DFT results

- Y<sub>2</sub>Au<sub>5</sub>F<sub>21</sub> in P2/c, (010) surface plane, outermost layer 2 F, subsurface 2 F, Au, 2 F, Au<sub>2</sub>F<sub>4</sub> and 2 F: r2SCAN calculated E<sub>g</sub>,surf 1.10 eV
- Al2HfO5 in Cmcm, (010) surface, ending in 2 O over 2 Al: r2SCAN calculated E<sub>g</sub>,surf 4.74 eV
- Ni(OH)2 in P-3m1, (0001) surface, ending in H over O: r2SCAN+U+rVV10 calculated E<sub>g</sub>,surf 2.70 eV
- SrCuSeF in P4/nmm, (101) surface, ending in Sr over CuF: r2SCAN calculated E<sub>g</sub>,surf 1.22 eV